Relaxed structures from a DFT study of these cases:
- MoO2Cl2 adsorbed on a full inhibitor layer of trimethoxy(propyl)silane (bound by Si(nPr)(OMe)3 + H* → SiC5H13O2* + CH4O; 2.0 per nm²) on amorphous WO3 with 4.1 OH per nm² (a model of tungsten's native oxide)
- the reaction O-H* + MoO2Cl2 → O-MoO2Cl* + HCl at a full inhibitor layer of trimethoxy(propyl)silane (bound by Si(nPr)(OMe)3 + H* → SiC5H13O2* + CH4O; 2.0 per nm²) on amorphous WO3 with 4.1 OH per nm² (a model of tungsten's native oxide)
- the reaction O-[C5H13O2Si]* + MoO2Cl2 → O-MoO2Cl* + [C5H13O2Si]Cl at a full inhibitor layer of trimethoxy(propyl)silane (bound by Si(nPr)(OMe)3 + H* → SiC5H13O2* + CH4O; 2.0 per nm²) on amorphous WO3 with 4.1 OH per nm² (a model of tungsten's native oxide)
- MoO2Cl2 adsorbed on a full inhibitor layer of trimethoxy(propyl)silane (bound by Si(nPr)(OMe)3 + H* → SiC5H13O2* + CH4O; 2.0 per nm²), less one molecule per cell, on amorphous WO3 with 4.1 OH per nm² (a model of tungsten's native oxide)
- the reaction O-H* + MoO2Cl2 → O-MoO2Cl* + HCl at a full inhibitor layer of trimethoxy(propyl)silane (bound by Si(nPr)(OMe)3 + H* → SiC5H13O2* + CH4O; 2.0 per nm²), less one molecule per cell, on amorphous WO3 with 4.1 OH per nm² (a model of tungsten's native oxide)
- the reaction O-[C5H13O2Si]* + MoO2Cl2 → O-MoOCl2(O[C5H13O2Si])* at a full inhibitor layer of trimethoxy(propyl)silane (bound by Si(nPr)(OMe)3 + H* → SiC5H13O2* + CH4O; 2.0 per nm²), less one molecule per cell, on amorphous WO3 with 4.1 OH per nm² (a model of tungsten's native oxide)

They can include metastable forms and reference structures, such as a clean host or a free molecule. Learned potentials proposed many of the starting structures, and made any amorphous part.

A slab (C15Cl2H42MoO83Si3W24), relaxed in r2SCAN+rVV10 with the first 41 atoms held:
170
Lattice="13 0 0 -6.5 11.2583 0 0 0 30" pbc="T T F"
O 9.265 6.312 6
O 4.03 7.802 6.834
O 5.083 1.396 6.901
O 6.802 7.093 6.995
W 8.525 6.497 7.505
O 9.619 2.319 7.848
W 5.19 7.299 7.954
O -4.59 11.031 8.09
O 8.461 4.839 8.161
O -3.351 7.589 8.39
W 5.209 1.922 8.495
O -0.436 8.037 8.541
O 4.078 3.421 8.591
O 6.772 2.964 8.651
O 0 2.267 8.779
O 4.562 5.848 8.786
O 1.914 5.646 9.039
W 8.707 3.062 9.056
O 5.324 8.605 9.173
O 6.236 0.538 9.312
O -2.498 9.727 9.434
O 3.776 1.086 9.534
O 7.17 6.813 9.628
W -1.751 8.041 9.59
W 3.143 4.679 9.686
W -3.952 10.958 9.659
O -5.116 9.355 10.006
O -2.032 6.262 10.066
O 8.383 1.628 10.191
O 9.856 3.882 10.182
O 2.038 3.284 10.321
W 0.402 2.379 10.408
O 1.269 0.734 10.642
W 6.707 8.163 10.662
O -0.513 4.042 10.75
W 7.045 0.512 11.014
O 11.819 1.503 11.228
O 2.555 7.682 11.188
O 1.342 10.29 11.179
O 3.686 5.254 11.291
O -0.996 8.367 11.286
O 5.654 9.808 11.269
W -1.927 4.945 11.448
O 5.271 7.291 11.614
O 5.367 0.217 11.783
O -3.481 10.401 11.76
O 9.241 5.697 12.001
O 7.742 7.91 12.224
W 5.108 11.217 12.177
O -0.985 6.117 12.413
W 3.583 7.049 12.378
O 7.315 1.626 12.54
O 3.451 11.026 12.687
O 0.579 2.685 12.779
O 10.693 3.764 12.834
O 3.169 1.574 12.936
W 3.892 0.03 13.015
W -0.673 8.169 13.173
W 8.77 6.797 13.333
O -2.716 7.717 13.289
O 1.039 8.773 13.321
O 2.255 6.061 13.438
O 3.629 8.492 13.546
O 6.114 11.183 13.609
O -1.34 9.69 13.74
O 4.589 5.923 13.997
O 7.208 5.909 13.972
O 5.342 0.948 14.266
O 6.257 3.499 14.296
W 6.877 1.81 14.383
W 2.431 9.792 14.412
O 7.918 0.009 14.462
O 8.837 2.708 14.539
W 0.421 2.959 14.482
O -3.732 10.586 14.513
O 9.666 5.416 14.563
O 11.506 2.051 14.725
W 10.254 3.722 14.749
H -0.619 6.168 14.73
O -0.531 7.145 14.714
O -0.7 4.368 14.816
O 2.022 3.776 14.926
W 3.071 5.327 14.985
O -4.573 7.934 15.051
O 4.014 10.677 15.241
W 6.169 5.238 15.362
O 0.72 1.475 15.483
W 11.994 0.394 15.703
O 2.001 9.007 15.845
W -4.509 9.556 15.789
O 4.483 4.506 15.966
H 3.63 1.477 16.064
O 6.802 10.327 16.055
O 7.021 1.74 16.236
O 2.493 6.371 16.213
O 5.886 6.881 16.229
O 7.298 4.62 16.481
O 10.329 3.782 16.6
H 0.061 7.114 17.017
O -3.36 9.616 17.043
C 3.787 1.502 17.145
H -1.692 7.259 17.206
O 11.593 0.884 17.275
O 4.901 0.699 17.501
H 3.915 2.542 17.451
H 2.901 1.092 17.639
C -0.784 6.837 17.64
O 4.7 8.763 17.554
Si 6.452 1.149 17.669
O -0.853 5.401 17.681
Si 5.866 7.656 17.675
O 7.36 8.422 17.727
H 0.482 4.423 17.751
H 8.983 6.129 17.765
O 1.051 3.614 17.873
H 2.283 6.467 17.928
H 3.185 10.084 17.891
Si -2.21 4.534 18.004
H -0.719 9.65 18.018
O 0.805 11.066 17.99
H 0.951 9.04 18.145
C 0.269 9.831 18.449
C 3.908 9.51 18.47
H 6.405 5.576 18.64
C 9.406 5.59 18.621
H -0.634 7.218 18.649
H -5.885 10.313 18.601
H 7.643 2.98 18.735
H 9.837 1.89 18.844
H 4.712 5.92 18.849
H 5.918 3.181 18.917
H 8.61 4.906 18.94
C 7.49 9.322 18.861
C 6.722 2.437 18.969
O -1.688 3.36 18.997
C 5.711 6.353 18.988
H 4.529 10.205 19.041
H -4.459 9.381 19.125
Cl 2.063 6.385 19.223
H 3.374 8.846 19.15
H -2.629 7.374 19.383
H 0.189 9.835 19.542
C 10.475 2.368 19.591
Mo 1.209 3.005 19.629
O 0.681 1.399 19.724
H 6.924 8.939 19.712
C -3.261 6.568 19.76
H 11.126 1.611 20.025
H 8.811 7.054 20.068
Cl 3.393 2.995 20.268
H 7.662 1.149 20.416
C 6.803 1.827 20.375
H 9.862 2.816 20.377
C 5.957 6.585 20.486
H 5.92 1.205 20.561
H 6.988 6.913 20.644
H -1.638 5.473 20.729
O 0.398 3.9 20.8
H 5.08 8.564 20.779
H 5.885 5.614 20.984
C -2.607 5.917 20.971
H 3.972 7.231 21.069
C 5.008 7.551 21.179
H 7.752 3.554 21.284
H 9.762 5.12 21.375
C 6.916 2.874 21.474
H 6.008 3.478 21.526
H -2.448 6.645 21.768
H 5.232 7.606 22.246
H 7.069 2.417 22.453

A slab (C15ClH41MoO83Si3W24), relaxed in r2SCAN+rVV10 with the first 41 atoms held:
168
Lattice="13 0 0 -6.5 11.2583 0 0 0 30" pbc="T T F"
O 9.265 6.312 6
O 4.03 7.802 6.834
O 5.083 1.396 6.901
O 6.802 7.093 6.995
W 8.525 6.497 7.505
O 9.619 2.319 7.848
W 5.19 7.299 7.954
O -4.59 11.031 8.09
O 8.461 4.839 8.161
O -3.351 7.589 8.39
W 5.209 1.922 8.495
O -0.436 8.037 8.541
O 4.078 3.421 8.591
O 6.772 2.964 8.651
O 0 2.267 8.779
O 4.562 5.848 8.786
O 1.914 5.646 9.039
W 8.707 3.062 9.056
O 5.324 8.605 9.173
O 6.236 0.538 9.312
O -2.498 9.727 9.434
O 3.776 1.086 9.534
O 7.17 6.813 9.628
W -1.751 8.041 9.59
W 3.143 4.679 9.686
W -3.952 10.958 9.659
O -5.116 9.355 10.006
O -2.032 6.262 10.066
O 8.383 1.628 10.191
O 9.856 3.882 10.182
O 2.038 3.284 10.321
W 0.402 2.379 10.408
O 1.269 0.734 10.642
W 6.707 8.163 10.662
O -0.513 4.042 10.75
W 7.045 0.512 11.014
O 11.819 1.503 11.228
O 2.555 7.682 11.188
O 1.342 10.29 11.179
O 3.686 5.254 11.291
O -0.996 8.367 11.286
O 5.659 9.816 11.269
W -1.93 4.944 11.449
O 5.27 7.298 11.615
O 5.366 0.223 11.769
O -3.487 10.421 11.775
O 9.232 5.7 12.004
O 7.747 7.914 12.216
W 5.111 11.217 12.185
O -1 6.115 12.424
W 3.579 7.045 12.381
O 7.309 1.633 12.534
O 3.45 11.021 12.677
O 3.19 1.645 12.844
O 0.574 2.655 12.805
O 10.676 3.765 12.837
W 3.897 0.099 12.99
W -0.701 8.174 13.179
W 8.754 6.797 13.333
O -2.726 7.713 13.311
O 1.02 8.768 13.303
O 2.24 6.046 13.418
O 3.615 8.487 13.55
O 6.103 11.162 13.631
O -1.357 9.704 13.724
O 4.579 5.907 13.973
O 7.194 5.946 13.992
O 5.329 0.984 14.246
O 6.285 3.522 14.289
O 7.9 0.012 14.444
W 6.877 1.834 14.381
W 2.389 9.779 14.389
W 0.396 2.925 14.506
O -3.691 10.732 14.535
O 8.836 2.7 14.557
O 9.643 5.419 14.573
O 11.482 2.028 14.748
O -0.55 7.173 14.744
W 10.247 3.73 14.754
O -0.722 4.345 14.81
H -0.621 6.197 14.762
O 1.968 3.768 14.978
W 3.055 5.311 14.966
O -4.633 8.027 14.999
O 3.972 10.67 15.237
W 6.134 5.274 15.378
O 0.684 1.437 15.521
W 11.942 0.367 15.728
W -4.549 9.655 15.706
O 1.938 8.999 15.816
O 4.478 4.474 15.935
H 3.578 1.688 16.061
O 6.742 10.259 16.096
O 6.985 1.736 16.236
O 2.535 6.383 16.175
O 5.787 6.898 16.233
O 7.262 4.66 16.501
O 10.34 3.793 16.605
C 3.693 1.594 17.144
O -3.567 9.587 17.092
H 0.424 6.917 17.237
O 11.529 0.847 17.299
H -1.295 7.312 17.405
O 4.801 0.766 17.454
O 4.574 8.877 17.5
H 2.793 1.126 17.554
H 3.795 2.595 17.568
Si 6.354 1.189 17.664
O -0.765 5.311 17.678
H 9.108 6.242 17.665
Si 5.565 7.612 17.708
H 2.941 10.077 17.749
C -0.478 6.714 17.81
H 0.548 9.074 17.79
H 0.49 4.335 17.853
Si -2.189 4.551 18.001
O 0.654 11.092 18.049
O 1.122 3.584 18.058
O 7.063 8.181 18.082
C 3.533 9.374 18.329
H -0.995 9.834 18.255
C 0.086 9.841 18.411
H 5.402 5.362 18.471
C 9.452 5.678 18.541
H 7.494 3.092 18.67
H 3.87 6.165 18.692
H 2.882 8.564 18.669
H 9.714 1.993 18.785
H 8.606 5.022 18.782
H 6.583 10.07 18.847
C 6.62 2.496 18.949
H 5.773 3.192 18.932
C 4.95 6.284 18.858
H -0.319 6.959 18.862
O -1.738 3.375 19.03
C 7.191 9.195 19.092
H -4.763 9.489 19.135
H 3.948 9.897 19.194
H -2.638 7.454 19.381
H 0.304 9.636 19.463
C 10.368 2.395 19.562
C -3.278 6.632 19.715
Mo 1.143 2.934 19.796
O 0.463 1.389 19.915
H 10.975 1.582 19.958
H 8.772 7.098 19.989
H 6.891 8.809 20.069
H 7.681 1.268 20.364
C 6.796 1.912 20.357
H 9.771 2.835 20.364
C 5.253 6.377 20.359
Cl 3.31 2.783 20.468
H 6.331 6.505 20.507
H 5.951 1.258 20.598
H -1.682 5.536 20.731
H 4.748 8.468 20.723
H 5.002 5.417 20.818
O 0.382 3.96 20.893
C -2.666 5.964 20.939
H 3.413 7.346 20.966
C 4.491 7.473 21.091
H 7.723 3.691 21.182
H 9.701 5.149 21.299
C 6.925 2.985 21.429
H 6.001 3.56 21.518
H -2.552 6.676 21.758
H 4.707 7.452 22.161
H 7.147 2.555 22.408

A slab (C15H42O81Si3W24), relaxed in r2SCAN+rVV10 with the first 41 atoms held:
165
Lattice="13 0 0 -6.5 11.2583 0 0 0 30" pbc="T T F"
O 9.265 6.312 6
O 4.03 7.802 6.834
O 5.083 1.396 6.901
O 6.802 7.093 6.995
W 8.525 6.497 7.505
O 9.619 2.319 7.848
W 5.19 7.299 7.954
O -4.59 11.031 8.09
O 8.461 4.839 8.161
O -3.351 7.589 8.39
W 5.209 1.922 8.495
O -0.436 8.037 8.541
O 4.078 3.421 8.591
O 6.772 2.964 8.651
O 0 2.267 8.779
O 4.562 5.848 8.786
O 1.914 5.646 9.039
W 8.707 3.062 9.056
O 5.324 8.605 9.173
O 6.236 0.538 9.312
O -2.498 9.727 9.434
O 3.776 1.086 9.534
O 7.17 6.813 9.628
W -1.751 8.041 9.59
W 3.143 4.679 9.686
W -3.952 10.958 9.659
O -5.116 9.355 10.006
O -2.032 6.262 10.066
O 8.383 1.628 10.191
O 9.856 3.882 10.182
O 2.038 3.284 10.321
W 0.402 2.379 10.408
O 1.269 0.734 10.642
W 6.707 8.163 10.662
O -0.513 4.042 10.75
W 7.045 0.512 11.014
O 11.819 1.503 11.228
O 2.555 7.682 11.188
O 1.342 10.29 11.179
O 3.686 5.254 11.291
O -0.996 8.367 11.286
O 5.668 9.83 11.299
W -1.931 4.948 11.439
O 5.261 7.31 11.622
O -3.479 10.331 11.749
O 5.381 0.169 11.759
O 9.244 5.73 11.982
O 7.74 7.893 12.208
W 5.104 11.235 12.198
O -0.996 6.104 12.427
W 3.582 7.047 12.378
O 7.288 1.623 12.555
O 3.196 1.581 12.659
O 0.574 2.67 12.75
O 3.442 11.003 12.716
O 10.597 3.738 12.784
W 3.878 0.054 12.947
W -0.665 8.191 13.171
W 8.795 6.801 13.344
O -2.7 7.729 13.297
O 1.043 8.809 13.299
O 2.224 6.145 13.507
O 3.625 8.491 13.55
O 6.101 11.231 13.637
O -1.336 9.7 13.74
O 4.551 5.818 13.929
O 7.206 5.908 13.962
O 5.293 0.961 14.228
O 2.584 3.588 14.217
O 6.163 3.503 14.299
W 6.825 1.834 14.386
W 0.754 3.178 14.416
W 2.448 9.823 14.393
O 7.937 0.036 14.486
O 9.684 5.448 14.538
O -3.736 10.735 14.48
O 8.698 2.838 14.566
O -0.731 4.22 14.623
W 10.237 3.697 14.688
O -0.512 7.183 14.739
O 11.08 1.884 14.781
H -0.711 6.229 14.77
W 3.037 5.285 14.976
O -4.647 8.051 14.97
W 6.134 5.261 15.315
O 4.007 10.562 15.282
O 0.562 1.732 15.438
W 11.878 0.486 15.677
W -4.544 9.676 15.712
O 1.932 8.976 15.803
O 1.376 4.533 15.929
O 4.439 4.555 15.987
O 6.839 10.494 16.048
O 5.823 6.919 16.148
H 2.4 7.567 16.08
O 6.903 1.723 16.247
H 3.756 1.977 16.211
O 2.819 6.66 16.174
H 0.673 4.998 16.448
O 10.462 3.869 16.541
O 7.224 4.642 16.475
O -3.443 9.69 17.015
H 0.408 7.326 17.102
H -0.218 9.723 17.053
O -0.682 5.604 17.246
O 11.548 0.893 17.295
C 3.699 1.799 17.288
H 2.782 1.25 17.511
O 4.635 8.865 17.488
Si 5.744 7.692 17.584
O 4.792 1.017 17.735
H 8.706 5.603 17.731
H -3.225 6.972 17.721
O 7.241 8.414 17.714
Si 6.383 1.343 17.766
H 3.663 2.766 17.8
Si -2.037 4.827 17.786
C -0.212 6.82 17.838
H 3.912 5.283 18.139
H -1.047 7.472 18.094
C -0.043 9.957 18.107
C -3.401 6.009 18.216
H 3.447 10.354 18.222
H 2.756 8.728 18.333
O 0.587 11.223 18.262
C 3.674 9.309 18.431
H 0.626 9.208 18.528
H -1.002 9.934 18.631
H 6.971 10.266 18.632
H 6.263 3.584 18.695
H 0.373 6.602 18.736
H 7.891 2.975 18.772
H 10.103 2.315 18.91
C 6.847 2.69 18.944
C 7.395 9.283 18.853
O -1.529 3.89 19.008
H 6.227 5.757 18.968
C 4.055 5.882 19.039
C 5.448 6.529 19.004
H 3.287 6.659 19
H -4.542 9.377 19.061
H 4.044 9.223 19.459
C 10.786 2.801 19.61
C 9.314 6.226 19.708
H 6.894 8.865 19.729
H 8.385 6.797 19.805
H 11.526 2.063 19.92
H 5.618 7.068 19.945
H -2.381 7.932 20.016
H 9.121 5.262 20.187
H 4.52 4.169 20.287
H 2.812 4.607 20.278
C 3.827 5.012 20.268
C 6.621 2.287 20.407
H -1.643 6.38 20.431
H 10.233 3.146 20.488
C -2.576 6.95 20.457
H 7.145 1.348 20.609
H 5.558 2.073 20.562
H 6.616 4.314 21.198
H 3.972 5.581 21.19
H 8.162 3.487 21.344
C 7.081 3.347 21.401
H -2.84 7.103 21.505
H 6.837 3.065 22.428

A slab (C10ClH29MoO81Si2W24), relaxed in r2SCAN+rVV10 with the first 41 atoms held:
148
Lattice="13 0 0 -6.5 11.2583 0 0 0 30" pbc="T T F"
O 9.265 6.312 6
O 4.03 7.802 6.834
O 5.083 1.396 6.901
O 6.802 7.093 6.995
W 8.525 6.497 7.505
O 9.619 2.319 7.848
W 5.19 7.299 7.954
O -4.59 11.031 8.09
O 8.461 4.839 8.161
O -3.351 7.589 8.39
W 5.209 1.922 8.495
O -0.436 8.037 8.541
O 4.078 3.421 8.591
O 6.772 2.964 8.651
O 0 2.267 8.779
O 4.562 5.848 8.786
O 1.914 5.646 9.039
W 8.707 3.062 9.056
O 5.324 8.605 9.173
O 6.236 0.538 9.312
O -2.498 9.727 9.434
O 3.776 1.086 9.534
O 7.17 6.813 9.628
W -1.751 8.041 9.59
W 3.143 4.679 9.686
W -3.952 10.958 9.659
O -5.116 9.355 10.006
O -2.032 6.262 10.066
O 8.383 1.628 10.191
O 9.856 3.882 10.182
O 2.038 3.284 10.321
W 0.402 2.379 10.408
O 1.269 0.734 10.642
W 6.707 8.163 10.662
O -0.513 4.042 10.75
W 7.045 0.512 11.014
O 11.819 1.503 11.228
O 2.555 7.682 11.188
O 1.342 10.29 11.179
O 3.686 5.254 11.291
O -0.996 8.367 11.286
O 5.678 9.856 11.288
W -1.932 4.941 11.437
O 5.269 7.317 11.618
O -3.475 10.336 11.749
O 5.382 0.159 11.766
O 9.246 5.732 12.013
O 7.747 7.894 12.215
W 5.129 11.243 12.212
O -0.996 6.11 12.425
W 3.578 7.038 12.378
O 7.277 1.644 12.531
O 3.198 1.58 12.672
O 0.564 2.681 12.73
O 3.468 10.985 12.7
O 10.632 3.733 12.76
W 3.874 0.052 12.96
W -0.702 8.152 13.176
O -2.696 7.71 13.33
O 1.044 8.772 13.297
W 8.773 6.805 13.363
O 2.242 6.181 13.517
O 3.659 8.502 13.536
O -1.335 9.678 13.744
O 6.155 11.163 13.656
O 4.578 5.823 13.942
O 7.231 5.882 13.989
O 5.307 0.948 14.23
O 2.58 3.653 14.15
O 6.172 3.491 14.345
W 2.389 9.766 14.322
O 7.938 0.011 14.405
W 6.839 1.82 14.379
W 0.765 3.216 14.384
O 11.152 1.831 14.513
O 8.709 2.82 14.477
O -3.783 10.726 14.462
O -0.716 4.255 14.648
O 9.7 5.42 14.587
W 10.233 3.686 14.673
O -0.502 7.154 14.741
H -0.648 6.186 14.757
W 3.079 5.296 14.99
O 8.33 8.079 14.958
O 4.014 10.584 15.278
O 0.583 1.775 15.404
W 6.162 5.233 15.362
W 11.853 0.493 15.537
W -4.593 9.701 15.729
O 1.959 9.007 15.8
O 1.45 4.508 15.956
O 4.458 4.543 16.006
H 2.388 7.563 16.133
O 6.803 10.581 16.088
O 7.06 1.653 16.212
O 2.841 6.675 16.17
O 5.846 6.906 16.161
O 10.494 3.502 16.482
O 7.272 4.65 16.513
H 0.863 4.903 16.626
H -0.507 10.017 16.595
O -3.446 9.769 16.981
O 11.456 1.228 17.103
O 4.768 1.508 17.274
H 2.763 1.782 17.514
O 4.65 8.847 17.461
Si 5.806 7.721 17.576
O 7.301 8.482 17.615
Si 6.338 1.377 17.682
C -0.337 9.946 17.674
O -0.488 4.554 17.908
H 0.36 9.132 17.863
H 3.138 10.112 17.988
C 3.649 1.635 18.133
Mo -1.397 3.124 18.061
H 4.355 5.033 18.242
H -1.29 9.736 18.159
O 0.228 11.147 18.203
C 3.828 9.419 18.47
H 3.505 0.734 18.737
H 8.016 2.788 18.701
H -5.711 10.29 18.661
H 3.754 2.5 18.796
H 6.451 3.539 18.775
H 3.441 6.402 18.804
C 7.552 9.243 18.823
C 6.964 2.583 18.932
C 4.302 5.772 19.044
C 5.588 6.616 19.049
H 3.244 8.65 18.984
H 6.469 5.968 19.14
H -4.393 9.155 19.061
Cl 0.26 1.921 19.177
H 4.425 9.968 19.203
O 10.486 3.366 19.288
H 6.961 8.849 19.65
H 5.588 7.241 19.951
C 6.833 2.135 20.393
H 3.136 4.489 20.35
C 4.062 5.068 20.372
H 7.288 1.149 20.511
H 4.881 4.386 20.609
H 5.775 2.008 20.651
H 8.552 3.213 21.141
H 3.985 5.788 21.191
H 7.047 4.117 21.26
C 7.486 3.12 21.355
H 7.371 2.803 22.394

A slab (C10Cl2H30MoO81Si2W24), relaxed in r2SCAN+rVV10 with the first 41 atoms held:
150
Lattice="13 0 0 -6.5 11.2583 0 0 0 30" pbc="T T F"
O 9.265 6.312 6
O 4.03 7.802 6.834
O 5.083 1.396 6.901
O 6.802 7.093 6.995
W 8.525 6.497 7.505
O 9.619 2.319 7.848
W 5.19 7.299 7.954
O -4.59 11.031 8.09
O 8.461 4.839 8.161
O -3.351 7.589 8.39
W 5.209 1.922 8.495
O -0.436 8.037 8.541
O 4.078 3.421 8.591
O 6.772 2.964 8.651
O 0 2.267 8.779
O 4.562 5.848 8.786
O 1.914 5.646 9.039
W 8.707 3.062 9.056
O 5.324 8.605 9.173
O 6.236 0.538 9.312
O -2.498 9.727 9.434
O 3.776 1.086 9.534
O 7.17 6.813 9.628
W -1.751 8.041 9.59
W 3.143 4.679 9.686
W -3.952 10.958 9.659
O -5.116 9.355 10.006
O -2.032 6.262 10.066
O 8.383 1.628 10.191
O 9.856 3.882 10.182
O 2.038 3.284 10.321
W 0.402 2.379 10.408
O 1.269 0.734 10.642
W 6.707 8.163 10.662
O -0.513 4.042 10.75
W 7.045 0.512 11.014
O 11.819 1.503 11.228
O 2.555 7.682 11.188
O 1.342 10.29 11.179
O 3.686 5.254 11.291
O -0.996 8.367 11.286
O 5.67 9.818 11.31
W -1.929 4.954 11.437
O 5.262 7.291 11.63
O -3.47 10.346 11.747
O 5.392 0.18 11.779
O 9.252 5.734 11.978
O 7.734 7.879 12.21
W 5.104 11.234 12.195
O -0.981 6.102 12.419
W 3.579 7.05 12.375
O 7.296 1.641 12.553
O 3.206 1.586 12.69
O 3.442 11.005 12.712
O 0.576 2.671 12.756
O 10.598 3.738 12.775
W 3.864 0.049 12.977
O -2.678 7.75 13.238
W -0.647 8.204 13.165
W 8.834 6.82 13.347
O 1.065 8.806 13.303
O 2.303 6.129 13.549
O 12.598 0.002 13.631
O 3.641 8.482 13.554
O -1.323 9.706 13.741
O 4.606 5.787 14.017
O 7.223 5.92 13.993
O 5.301 0.948 14.259
O 6.154 3.496 14.303
O 2.564 3.593 14.277
W 6.817 1.847 14.36
W 0.738 3.199 14.414
W 2.454 9.83 14.411
O 7.95 0.043 14.494
O 8.694 2.876 14.541
O 9.701 5.473 14.524
O -3.759 10.722 14.477
O -0.734 4.256 14.6
W 10.245 3.7 14.675
O -0.522 7.186 14.722
O 11.074 1.903 14.778
H -0.736 6.235 14.755
O -4.552 8.076 14.948
W 3.008 5.271 15.09
W 6.059 5.372 15.274
O 4.028 10.557 15.277
O 0.537 1.778 15.464
W 11.885 0.5 15.684
O 1.939 8.988 15.821
W -4.52 9.674 15.783
O 4.395 4.544 16.041
O 1.325 4.588 15.961
O 6.866 10.566 16.034
O 7.007 1.812 16.249
O 2.827 6.695 16.218
H 2.378 7.594 16.158
O 5.934 6.823 16.264
H 0.615 5.09 16.444
H 7.224 3.51 16.539
O 10.461 3.887 16.527
O 7.133 4.488 16.503
H 4.237 1.944 16.925
O -3.326 9.805 16.995
O -0.764 5.703 17.175
H 0.402 7.398 17.176
O 11.516 0.912 17.29
H -3.507 6.755 17.353
O 7.492 8.482 17.379
O 4.722 8.906 17.519
H -1.288 7.676 17.594
O 0.087 10.914 17.646
C -0.446 6.995 17.724
Si 6.878 1.248 17.805
Si -2.089 4.883 17.766
H 9.262 1.6 18.023
C 4.283 1.87 18.017
H 8.59 5.471 18.098
Mo 5.981 7.956 18.064
C -3.47 6.03 18.176
H 3.872 0.904 18.323
H -0.249 2.589 18.445
H 3.684 2.675 18.443
O 5.621 2.022 18.493
H -1.375 9.734 18.479
C 8.418 1.691 18.717
C -0.406 10.155 18.747
H -0.194 6.909 18.784
Cl 5.402 5.902 18.926
H 8.369 2.753 18.993
H 0.302 9.354 18.971
O -1.627 4.027 19.058
H 0.453 4.093 19.105
C -0.366 3.374 19.195
C -3.403 6.745 19.538
H -3.988 7.668 19.479
H -0.531 10.766 19.647
H 2.22 11.042 19.682
H -2.38 7.061 19.764
H 10.853 1.045 19.908
C 8.705 0.841 19.963
H -0.335 2.92 20.185
Cl 6.27 8.806 20.158
H 8.027 5.609 20.504
C 10.035 1.203 20.613
H 7.893 0.959 20.689
C 9.073 5.876 20.674
H 9.648 4.952 20.755
H 10.05 2.255 20.907
H 10.223 0.594 21.5
H 9.132 6.4 21.629

A slab (C10Cl2H30MoO81Si2W24), relaxed in r2SCAN+rVV10 with the first 41 atoms held:
150
Lattice="13 0 0 -6.5 11.2583 0 0 0 30" pbc="T T F"
O 9.265 6.312 6
O 4.03 7.802 6.834
O 5.083 1.396 6.901
O 6.802 7.093 6.995
W 8.525 6.497 7.505
O 9.619 2.319 7.848
W 5.19 7.299 7.954
O -4.59 11.031 8.09
O 8.461 4.839 8.161
O -3.351 7.589 8.39
W 5.209 1.922 8.495
O -0.436 8.037 8.541
O 4.078 3.421 8.591
O 6.772 2.964 8.651
O 0 2.267 8.779
O 4.562 5.848 8.786
O 1.914 5.646 9.039
W 8.707 3.062 9.056
O 5.324 8.605 9.173
O 6.236 0.538 9.312
O -2.498 9.727 9.434
O 3.776 1.086 9.534
O 7.17 6.813 9.628
W -1.751 8.041 9.59
W 3.143 4.679 9.686
W -3.952 10.958 9.659
O -5.116 9.355 10.006
O -2.032 6.262 10.066
O 8.383 1.628 10.191
O 9.856 3.882 10.182
O 2.038 3.284 10.321
W 0.402 2.379 10.408
O 1.269 0.734 10.642
W 6.707 8.163 10.662
O -0.513 4.042 10.75
W 7.045 0.512 11.014
O 11.819 1.503 11.228
O 2.555 7.682 11.188
O 1.342 10.29 11.179
O 3.686 5.254 11.291
O -0.996 8.367 11.286
O 5.673 9.822 11.304
W -1.932 4.948 11.439
O 5.257 7.298 11.634
O -3.468 10.353 11.742
O 5.394 0.166 11.769
O 9.237 5.706 11.983
O 7.727 7.855 12.207
W 5.11 11.233 12.195
O -0.981 6.09 12.419
W 3.573 7.051 12.377
O 7.267 1.678 12.539
O 3.198 1.622 12.602
O 0.577 2.646 12.748
O 3.45 10.996 12.712
O 10.6 3.729 12.787
W 3.857 0.099 12.951
O -2.673 7.734 13.183
W -0.662 8.218 13.163
W 8.842 6.813 13.345
O 1.052 8.816 13.293
O 2.283 6.107 13.52
O 3.617 8.48 13.56
O 6.1 11.239 13.638
O -1.349 9.708 13.753
O 4.58 5.83 14.053
O 7.239 5.96 14.094
O 5.267 1.002 14.203
O 2.563 3.589 14.259
O 6.144 3.558 14.339
O 7.949 0.059 14.436
W 6.784 1.912 14.356
W 0.745 3.162 14.409
W 2.433 9.846 14.392
O -3.79 10.806 14.445
O 9.721 5.475 14.523
O 8.687 2.887 14.574
O -0.715 4.229 14.603
W 10.247 3.698 14.684
H -0.74 6.242 14.744
O -0.54 7.196 14.722
O 11.074 1.891 14.801
O -4.479 8.127 14.883
W 2.963 5.273 15.082
W 6.015 5.489 15.344
O 4.012 10.55 15.299
O 0.56 1.723 15.444
W 11.896 0.475 15.678
W -4.488 9.711 15.743
O 1.864 9.035 15.809
O 1.332 4.51 15.991
O 4.354 4.617 16.087
H 2.226 7.611 16.09
O 6.84 10.472 16.052
O 6.921 1.694 16.207
O 2.655 6.701 16.162
O 5.807 7.015 16.235
O 10.486 3.901 16.532
H 0.635 5.026 16.472
O 6.985 4.646 16.632
O -3.296 9.903 16.948
H -0.649 10.103 17.007
H 0.211 7.485 17.062
O -0.739 5.678 17.239
O 11.6 0.881 17.299
O 7.736 8.328 17.302
H 6.849 3.969 17.386
H 9.046 0.201 17.482
Si 7.064 1.466 17.822
Si -2 4.774 17.84
C -0.374 6.949 17.804
H 9.447 1.843 17.891
Cl 4.103 8.724 17.935
H 0.146 2.861 17.979
H -3.386 6.763 18.049
H -1.266 7.533 18.029
H 8.687 5.301 18.133
Mo 6.246 7.938 18.103
C -0.465 10.279 18.07
C 8.801 1.008 18.185
H 0.514 9.869 18.339
O 5.962 0.414 18.373
H 4.538 3.001 18.446
O 6.626 2.935 18.462
C 9.6 5.769 18.514
H -1.245 9.781 18.643
H 0.213 6.81 18.715
O 6.377 6.442 18.845
C -0.186 3.117 18.988
O -1.457 3.765 18.984
C 5.37 3.171 19.131
H 0.557 3.766 19.458
H 5.374 4.207 19.46
H 10.158 0.174 19.619
C 9.138 0.57 19.615
H -0.279 2.194 19.559
Cl 6.597 9.316 19.901
H 1.987 11 19.915
H 5.282 2.502 19.985
C 9.507 5.895 20.042
H 8.566 6.395 20.29
H -2.265 7.671 20.264
H 9.701 2.521 20.35
H 9.45 4.896 20.482
H -1.386 6.153 20.503
C 9.031 1.704 20.626
H 8.016 2.107 20.675
C -2.339 6.66 20.673
H 9.304 1.366 21.628
H -2.473 6.751 21.752
